- CuGa2PN4 (space group I-4, tetragonal): DFT (r2SCAN) ε∞ (r2SCAN) 5.83
- K2Ta3Cl9 (space group C2/m, monoclinic): DFT (r2SCAN) ε∞ (r2SCAN) 3.73
- PTeO3F3 (space group P21/c): DFT (r2SCAN) ε∞ (r2SCAN) 2.61
- PbHfO3 (space group R3c, rhombohedral): DFT (r2SCAN) ε∞ (r2SCAN) 5.52
- BaCuGa3N4 (space group Cm, monoclinic): DFT (r2SCAN) ε∞ (r2SCAN) 7.48
- Cu4TiS4 (space group P-43m, cubic): DFT (r2SCAN) ε∞ (r2SCAN) 9.01
- BaHgO2 (space group C2/m, monoclinic): DFT (r2SCAN) ε∞ (r2SCAN) 3.79
- Ba3HgCd5P6 (space group P31m, trigonal): DFT (r2SCAN) ε∞ (r2SCAN) 11.02
- NaSb2 (space group C2/m): DFT (r2SCAN) ε∞ (r2SCAN) 15.53
- Li(NH3)Cl (space group P21, monoclinic): DFT (r2SCAN) ε∞ (r2SCAN) 2.34
- monoclinic PbSeO4: DFT (r2SCAN) ε∞ (r2SCAN) 3.71
- TlSr2TaO6 (space group I4/m, tetragonal): DFT (r2SCAN) ε∞ (r2SCAN) 4.62